1. reaction of the SiGe model cluster Si(GeH3)3-GeH3 with HF2⁻ and NH4⁺ in water that breaks the Si–Ge bond, 3 further explicit waters, etchant at 1 mol/L, its parts already together, an alternative to the lowest path found, associative path: ωB97M-V/C-PCM//B3LYP-D4 (remark: this method missed its lab check; ωB97M-V's barriers for Ge and SiGe are far above those from measured etch rates) Gibbs energy barrier at 25 °C (largest rise from the reactants or any minimum reached first) 122.4 kJ/mol
2. aqueous cleavage of the Si-B bond of SiF3-BH3⁻ (a cluster model of boron-doped silicon) by water, 3 further explicit waters, in pure water, associative path: ωB97M-V/SMD//B3LYP-D4 (remark: this method missed its lab check) Gibbs energy barrier at 25 °C (largest rise from the reactants or any minimum reached first) 141.1 kJ/mol, log10 of the Eyring rate per bond in s⁻¹ (25 °C, in pure water) -11.9
3. titanium silicate model compound SiF3-OTi(OH)3 undergoing Si–O cleavage by HF combined with H3O⁺ in aqueous medium, 3 further explicit waters, etchant at 1 mol/L, its parts already together, an alternative to the lowest path found, associative path: ωB97M-V/C-PCM//B3LYP-D4 (remark: this method missed its lab check; the metal has fewer neighbors than in many solids, so may react far more easily than its film; the metal may hold too few waters; forms with a further bridge, which can be much lower, were left out) Gibbs energy barrier at 25 °C (largest rise from the reactants or any minimum reached first) 43.0 kJ/mol
4. cleavage of the SiHF-Si back bond (the Si-Si bond) by aqueous F⁻ and NH4⁺ on an edge of a ten-atom Si cluster capped with H, representing a Si(100) face, 3 further explicit waters, etchant at 1 mol/L, its parts already together, associative path: LC-ωPBE-D3(BJ)/SMD//B3LYP-D4 (remark: this method missed its lab check; B3LYP-D4 and ωB97M-V disagree, so the saddle may be misplaced) Gibbs energy barrier at 25 °C (largest rise from the reactants or any minimum reached first) 79.5 kJ/mol, log10 of the Eyring rate per bond in s⁻¹ (25 °C, 1 mol/L of preassociated etchant) -1.1
5. breaking of the Zr-O bond in a cluster model of ZrO2, Zr(OH)3-OZr(OH)3, on reaction with H3PO4 in the aqueous phase, no further explicit waters, etchant at 1 mol/L, a path on which the metal first binds the new group: ωB97M-V/C-PCM//B3LYP-D4 (remark: this method missed its lab check; the metal has fewer neighbors than in many solids, so may react far more easily than its film; the metal may hold too few waters; ωB97M-V's barriers on metals are below measured ones; forms with a further bridge, which can be much lower, were left out) Gibbs energy barrier at 25 °C (largest rise from the reactants or any minimum reached first, even off the path) 78.6 kJ/mol, log10 of the Eyring rate per bond in s⁻¹ (25 °C, 1 mol/L of etchant) -1.0
6. Si–Si cleavage through NH3-assisted water attack on SiH(SiH3)(OH)-SiH3 (a molecular model of silicon) in aqueous solution, 3 further explicit waters, etchant at 1 mol/L, associative path: r2SCAN-D4/SMD//B3LYP-D4 (remark: this method missed its lab check) Gibbs energy barrier at 25 °C (largest rise from the reactants or any minimum reached first) 51.8 kJ/mol, log10 of the Eyring rate per bond in s⁻¹ (25 °C, 1 mol/L of etchant) 3.7
7. Si–N bond cleavage in Si(CH2SiH3)(OH)2-NHSiH3 (a cluster model of SiCN) by aqueous F⁻ in the presence of NH4⁺, 3 further explicit waters, etchant at 1 mol/L, its parts already together, associative path: ωB97M-V/SMD//B3LYP-D4 (remark: this method missed its lab check; ωB97M-V's Si-N barriers are far below those from measured etch rates) Gibbs energy barrier at 25 °C (largest rise from the reactants or any minimum reached first) 51.5 kJ/mol, log10 of the Eyring rate per bond in s⁻¹ (25 °C, 1 mol/L of preassociated etchant) 3.8
8. Si-O bond-breaking step in wet etching of Ga silicate by aqueous HF (cluster model Si(OH)3-OGa(OH)2(H2O)), 3 further explicit waters, etchant at 1 mol/L, associative path: ωB97M-V/SMD//B3LYP-D4 (remark: this method missed its lab check; the metal has fewer neighbors than in many solids, so may react far more easily than its film; the metal may hold too few waters; forms with a further bridge, which can be much lower, were left out) Gibbs energy barrier at 25 °C (largest rise from the reactants or any minimum reached first) 54.7 kJ/mol, log10 of the Eyring rate per bond in s⁻¹ (25 °C, 1 mol/L of etchant) 3.2
9. the aqueous cleavage of the Si-Si bond of SiH3-SiH3 (a cluster model of silicon) by HF2⁻, 4 further explicit waters, etchant at 1 mol/L, an alternative to the lowest path found, associative path: ωB97M-V/SMD//B3LYP-D4 (remark: this method missed its lab check) Gibbs energy barrier at 25 °C (largest rise from the reactants or any minimum reached first) 97.1 kJ/mol
10. Si-O bond cleavage in Si(OH)3-OH by HF2⁻ in aqueous solution, 6 further explicit waters, etchant at 1 mol/L, associative path: r2SCAN-D4/SMD//B3LYP-D4 (remark: this method missed its lab check) Gibbs energy barrier at 25 °C (largest rise from the reactants or any minimum reached first) 45.3 kJ/mol, log10 of the Eyring rate per bond in s⁻¹ (25 °C, 1 mol/L of etchant) 4.9
11. Si-H bond oxidation by H2O2 in water (SiGe cluster model Si(GeH3)2(SiH3)-H), 3 further explicit waters, etchant at 1 mol/L, an alternative to the lowest path found, one-step oxidation: ωB97M-V/SMD//B3LYP-D4 (remark: this method missed its lab check) Gibbs energy barrier at 25 °C (largest rise from the reactants or any minimum reached first) 147.7 kJ/mol
12. Si–O bond cleavage in SiH(OSiH3)2–OSiH3 (HSQ cluster model) by HF2⁻ in aqueous solution, 3 further explicit waters, etchant at 1 mol/L, an alternative to the lowest path found, associative path: PBE0-D3(BJ)/SMD//B3LYP-D4 (remark: this method missed its lab check; rough, as a constrained structure stands in for a saddle) Gibbs energy barrier at 25 °C (largest rise from the reactants or any minimum reached first) 58.2 kJ/mol
13. aqueous cleavage of the Ge-Ge bond of Ge(GeH3)3-GeH3 (a cluster model of germanium) by acid hydrolysis with H3O⁺, 3 further explicit waters, etchant at 1 mol/L, direct path with no adduct: LC-ωPBE-D3(BJ)/SMD//B3LYP-D4 (remark: this method missed its lab check; ωB97M-V's barriers for Ge and SiGe are far above those from measured etch rates) Gibbs energy barrier at 25 °C (largest rise from the reactants or any minimum reached first) 195.8 kJ/mol, log10 of the Eyring rate per bond in s⁻¹ (25 °C, 1 mol/L of etchant) -21.5
14. cleavage of the Si–N bond of the silicon nitride cluster model SiF3-N(SiH3)2 by HF in aqueous solution, 4 further explicit waters, etchant at 1 mol/L, associative path: LC-ωPBE-D3(BJ)/SMD//B3LYP-D4 (remark: this method missed its lab check; rough, as its top isn't a saddle; ωB97M-V's Si-N barriers are far below those from measured etch rates) Gibbs energy barrier at 25 °C (largest rise from the reactants or any minimum reached first) 36.0 kJ/mol, log10 of the Eyring rate per bond in s⁻¹ (25 °C, 1 mol/L of etchant) 6.5
15. reaction of the F⁻ anion with Ti(OH)3–OTi(OH)3 (model compound for TiO2) that cleaves the Ti–O linkage in water, 1 further explicit water, etchant at 1 mol/L, a path on which the metal first binds the new group: LC-ωPBE-D3(BJ)/SMD//B3LYP-D4 (remark: this method missed its lab check; the metal has fewer neighbors than in many solids, so may react far more easily than its film; the metal may hold too few waters; with so few waters the barrier may be far off; ωB97M-V's barriers on metals are below measured ones; forms with a further bridge, which can be much lower, were left out) Gibbs energy barrier at 25 °C (largest rise from the reactants or any minimum reached first) 43.4 kJ/mol, log10 of the Eyring rate per bond in s⁻¹ (25 °C, 1 mol/L of etchant) 5.2
16. neutral Al–As bond hydrolysis in Al(OH)2(H2O)–AsH2 (AlAs cluster model) in water, 3 further explicit waters, in pure water, hydrolysis: ωB97M-V/C-PCM//B3LYP-D4 (remark: this method missed its lab check; the metal has fewer neighbors than in many solids, so may react far more easily than its film; the metal may hold too few waters; ωB97M-V's barriers on metals are below measured ones) Gibbs energy barrier at 25 °C (largest rise from the reactants or any minimum reached first) 41.7 kJ/mol, log10 of the Eyring rate per bond in s⁻¹ (25 °C, in pure water) 5.5
17. aqueous-phase Si-N cleavage by HF + H3PO4 in Si(NH2)2(OH)-NH2 (SiN cluster model), 3 further explicit waters, etchant at 1 mol/L, its parts already together, associative path: LC-ωPBE-D3(BJ)/SMD//B3LYP-D4 (remark: this method missed its lab check; ωB97M-V's Si-N barriers are far below those from measured etch rates) Gibbs energy barrier at 25 °C (largest rise from the reactants or any minimum reached first, even off the path) 42.2 kJ/mol, log10 of the Eyring rate per bond in s⁻¹ (25 °C, 1 mol/L of preassociated etchant) 5.4
18. neutral Si–O bond hydrolysis in SiH2(GeH3)–OH (SiGe cluster model) in water, 3 further explicit waters, in pure water, an alternative to the lowest path found, direct path with no adduct: ωB97M-V/C-PCM//B3LYP-D4 (remark: this method missed its lab check) Gibbs energy barrier at 25 °C (largest rise from the reactants or any minimum reached first) 98.8 kJ/mol
19. the aqueous oxidation of the Si-Si bond of SiH2(SiH3)-SiH3 (a cluster model of silicon) by H2O2, no further explicit waters, etchant at 1 mol/L, one-step oxidation: ωB97M-V/SMD//B3LYP-D4 (remark: this method missed its lab check) Gibbs energy barrier at 25 °C (largest rise from the reactants or any minimum reached first) 158.2 kJ/mol, log10 of the Eyring rate per bond in s⁻¹ (25 °C, 1 mol/L of etchant) -14.9, log10 of the second-order Eyring rate constant per bond in L mol⁻¹ s⁻¹ (25 °C, dilute limit) -14.9
20. the aqueous cleavage of the Si-N bond of SiF3-NHSiH3 (a cluster model of silicon nitride) by acid hydrolysis with H3O⁺, 4 further explicit waters, etchant at 1 mol/L, associative path: ωB97M-V/C-PCM//B3LYP-D4 (remark: this method missed its lab check; probably too high, as the hydronium must stay beside the bond; ωB97M-V's Si-N barriers are far below those from measured etch rates) Gibbs energy barrier at 25 °C (largest rise from the reactants or any minimum reached first) 58.7 kJ/mol, log10 of the Eyring rate per bond in s⁻¹ (25 °C, 1 mol/L of etchant) 2.5
21. oxidation of the Si-Si bond of Si(OH)F-Si by peracetic acid with HF in water, on an edge of a ten-atom silicon cage capped with H as on a (100) face (cluster model), 3 further explicit waters, etchant at 1 mol/L, its parts already together, an alternative to the lowest path found, multistep oxidation: LC-ωPBE-D3(BJ)/SMD//B3LYP-D4 (remark: this method missed its lab check) Gibbs energy barrier at 25 °C (largest rise from the reactants or any minimum reached first) 83.7 kJ/mol
22. Si–Si oxidation reaction between the HO2⁻ anion and the SiF3–SiH2SiH3 molecular cluster model of silicon in water, 3 further explicit waters, etchant at 1 mol/L, multistep oxidation: ωB97M-V/C-PCM//B3LYP-D4 (remark: this method missed its lab check; another path, with a much lower barrier, may be taken instead) Gibbs energy barrier at 25 °C (largest rise from the reactants or any minimum reached first) 69.0 kJ/mol, log10 of the Eyring rate per bond in s⁻¹ (25 °C, 1 mol/L of etchant) 0.7
23. aqueous cleavage of the Si-Si bond of SiF3-SiH2CH3 (a cluster model of carbon-doped silicon) by HF, 3 further explicit waters, etchant at 1 mol/L, associative path: ωB97M-V/C-PCM//B3LYP-D4 (remark: this method missed its lab check) Gibbs energy barrier at 25 °C (largest rise from the reactants or any minimum reached first) 133.6 kJ/mol, log10 of the Eyring rate per bond in s⁻¹ (25 °C, 1 mol/L of etchant) -10.6
24. acid-promoted hydrolysis of the Ti–N linkage in TiF3-NH2, a molecular model of surface-oxidised titanium nitride, by H3O⁺ in the aqueous phase, 3 further explicit waters, etchant at 1 mol/L, hydrolysis: ωB97M-V/C-PCM//B3LYP-D4 (remark: this method missed its lab check; the metal has fewer neighbors than in many solids, so may react far more easily than its film; the metal may hold too few waters; ωB97M-V's barriers on metals are below measured ones) Gibbs energy barrier at 25 °C (largest rise from the reactants or any minimum reached first) 67.2 kJ/mol, log10 of the Eyring rate per bond in s⁻¹ (25 °C, 1 mol/L of etchant) 1.0
25. reaction of OH⁻ with the SiGe oxide model cluster Ge(OH)3-OSiH3 in water that breaks the Ge–O bond, 6 further explicit waters, etchant at 1 mol/L, an alternative to the lowest path found, associative path: ωB97M-V/C-PCM//B3LYP-D4 (remark: this method missed its lab check) Gibbs energy barrier at 25 °C (largest rise from the reactants or any minimum reached first) 34.9 kJ/mol
26. neutral Ti–O bond hydrolysis in Ti(OH)2F–OTi(OH)3 (TiO2 cluster model) in water, 3 further explicit waters, in pure water, hydrolysis: LC-ωPBE-D3(BJ)/SMD//B3LYP-D4 (remark: this method missed its lab check; the metal has fewer neighbors than in many solids, so may react far more easily than its film; the metal may hold too few waters; ωB97M-V's barriers on metals are below measured ones; forms with a further bridge, which can be much lower, were left out) Gibbs energy barrier at 25 °C (largest rise from the reactants or any minimum reached first) 34.4 kJ/mol, log10 of the Eyring rate per bond in s⁻¹ (25 °C, in pure water) 6.8
27. the aqueous cleavage of the Si-O bond of Si(OSiH3)F2-OSiH3 (a cluster model of SiO2) by water, 6 further explicit waters, in pure water, an alternative to the lowest path found, associative path: PBE0-D3(BJ)/SMD//B3LYP-D4 (remark: this method missed its lab check) Gibbs energy barrier at 25 °C (largest rise from the reactants or any minimum reached first) 46.7 kJ/mol
28. cleavage of the Si–H bond in Si(SiH3)3-H (Si cluster model) by aqueous HF2⁻, 4 further explicit waters, etchant at 1 mol/L, an alternative to the lowest path found, direct path with no adduct: ωB97M-V/C-PCM//B3LYP-D4 (remark: this method missed its lab check) Gibbs energy barrier at 25 °C (largest rise from the reactants or any minimum reached first) 105.6 kJ/mol
29. oxidation of the Si–H bond in the silicon cluster model SiH(SiH3)2–H by aqueous H2O2, 4 further explicit waters, etchant at 1 mol/L, multistep oxidation: r2SCAN-D4/SMD//B3LYP-D4 (remark: this method missed its lab check) Gibbs energy barrier at 25 °C (largest rise from the reactants or any minimum reached first) 100.9 kJ/mol, log10 of the Eyring rate per bond in s⁻¹ (25 °C, 1 mol/L of etchant) -4.9
30. aqueous Si-N acid hydrolysis of Si(NH2)3-NH2 (SiN cluster model) with H3O⁺, 2 further explicit waters, etchant at 1 mol/L, associative path: ωB97M-V/SMD//B3LYP-D4 (remark: this method missed its lab check; ωB97M-V's Si-N barriers are far below those from measured etch rates) Gibbs energy barrier at 25 °C (largest rise from the reactants or any minimum reached first) 34.6 kJ/mol, log10 of the Eyring rate per bond in s⁻¹ (25 °C, 1 mol/L of etchant) 6.7
31. reaction of OH⁻ with the SiGe oxide model cluster Ge(OH)F2-OSiH3 in water that breaks the Ge–O bond, 3 further explicit waters, etchant at 1 mol/L, associative path: PBE0-D3(BJ)/SMD//B3LYP-D4 (remark: this method missed its lab check) Gibbs energy barrier at 25 °C (largest rise from the reactants or any minimum reached first) 54.2 kJ/mol, log10 of the Eyring rate per bond in s⁻¹ (25 °C, 1 mol/L of etchant) 3.3
32. breaking of the Ti-O bond in a cluster model of TiO2, Ti(OH)3-OTi(OH)3, on reaction with HF in the aqueous phase, 1 further explicit water, etchant at 1 mol/L, a path on which the metal first binds the new group: PBE0-D3(BJ)/SMD//B3LYP-D4 (remark: this method missed its lab check; the metal has fewer neighbors than in many solids, so may react far more easily than its film; the metal may hold too few waters; ωB97M-V's barriers on metals are below measured ones; forms with a further bridge, which can be much lower, were left out) Gibbs energy barrier at 25 °C (largest rise from the reactants or any minimum reached first) 56.5 kJ/mol, log10 of the Eyring rate per bond in s⁻¹ (25 °C, 1 mol/L of etchant) 2.9